DFT results

Na2MnSe2 (Ibam) by HSE06 -> computed band gap 3.01 eV
SrCaAl2Si2 (P-3m1) by r2SCAN -> computed band gap 0.00 eV
KHoMo2O8 (Pbcn) by r2SCAN (remark: 4f levels left out) -> computed band gap 3.93 eV
NaSm3Ti2Sb2O14 (C2/m) by HSE06 (remark: 4f levels left out) -> computed band gap 4.05 eV
RaRh4O8 (R-3m) by HSE06 -> computed band gap 0.00 eV
Cu2FeZr3S8 (R-3m) by HSE06 -> computed band gap 0.82 eV
PdSnS (P213) by HSE06 -> computed band gap 0.34 eV
Y4PtTe3 (Cmmm) by HSE06 -> computed band gap 0.00 eV
Ca3Ta3NbN8 (R-3m) by HSE06 -> computed band gap 0.00 eV
Rb2LiInBr6 (Fm-3m) by r2SCAN+rVV10 -> computed band gap 2.24 eV
C14H12N2O4 (P-1) by HSE06 -> computed band gap 3.61 eV
inverse Heusler Mn2CoSi by r2SCAN -> computed band gap 0.00 eV
Na2LaBiTe4 (P2/m) by HSE06 -> computed band gap 1.79 eV
MnSnSe4 (P2/m) by r2SCAN+rVV10 -> computed band gap 0.00 eV
C17H14BFN2O2 (P2_1) by r2SCAN+rVV10 -> computed band gap 2.07 eV
Nb4MoS10 (R3m) by HSE06 -> computed band gap 0.00 eV